Calculated properties

| Formula | System | Functional | Remark | Result |
|---|---|---|---|---|
| single absorbed water molecule in amorphous Ga2O3 (as H2O or 2 OH) | at a site beside a void where it rests at charge 0 as two hydroxyls, with O bonded to Ga at 1.90 Å, Ga at 1.97 Å, and O bonded to Ga at 1.91 Å, Ga at 2.02 Å, Fermi level at the conduction band minimum, against water vapour | DD-PBE0 | a learned potential made the glass; not checked against measurements, and a related check on crystals missed; without dispersion; one site in one model | E_form, charge state 0 -0.58 eV |
| AlHCl adsorbed on IrAl(110) exposing both Al and Ir atoms | - | RPBE//rev-vdW-DF2 | the same calculation in rev-vdW-DF2 missed its lab check; a bond is so stretched that an adsorbate may be little more than its pieces | formation energy with respect to solid Al and gas-phase HCl -3.03 eV |
| interstitial molecular O2 in amorphous In-Ga-Zn-O with In:Ga:Zn of 1:1:4 | void-adjacent site, q = 0 geometry: triplet O2, no metal bond on one O, d(O–Zn) = 2.30 Å for the other, EF = E_CBM, referenced to gas-phase O2 | HSE06 (relaxed in HSE06) | a learned potential made the glass; not checked against measurements, and a related check on crystals missed; without dispersion; one site in one model; includes a lasting rearrangement of the glass | E_form, charge state 0 1.20 eV; E_form, charge state -2 0.00 eV |
| F occupying the oxygen site in underdense a-InGaZnO4 (ρ = 5.24 g cm⁻³) | on a threefold O site with Ga (1.82, 1.89 Å) and Zn (2.03 Å) neighbors in the defect-free host, Fermi energy at the conduction band edge, with respect to ½F2 and ½O2 | HISS | a learned potential made the glass; not checked against measurements; one site in one model; includes a lasting rearrangement of the glass | E_form, charge state -1 0.24 eV |
| adsorbed cyclo-C(CHC)CCCHCH on the (10-15) surface of ruthenium | - | RPBE//rev-vdW-DF2 | the same calculation in rev-vdW-DF2 missed its lab check | formation energy referenced to gas-phase CH4 and H2 9.20 eV |
| N vacancy near the interface of a Si3N4 layer on the polar faces of GaN | 1.2 Å into the amorphous Si3N4 from interface 1, the Ga face, (0001), of GaN against Si3N4, at a site bonded to 1 Ga + 2 Si, Fermi level at the VBM of GaN, against N2 molecules | HSE06 | one site in one model; not checked against measurements | E_form(q = +3) -0.33 eV; E_form(q = +2) 0.83 eV; E_form(q = +1) 1.39 eV; E_form(q = 0) 4.10 eV; E_form(q = -1) 7.00 eV |
| COH adsorbate on NbSi2(10-12), Si-terminated | - | optB88-vdW//rev-vdW-DF2 | the same calculation in rev-vdW-DF2 missed its lab check | formation energy w.r.t. CH4(g) + H2O(g) + H2(g) 1.78 eV |
| CH3C(C)(CH2)NH2 adsorbed on the Mo/N-terminated (001) surface of β-Mo2N | - | optB88-vdW//rev-vdW-DF2 | the same calculation in rev-vdW-DF2 missed its lab check | formation energy w.r.t. CH4(g) + NH3(g) + H2(g) 2.14 eV |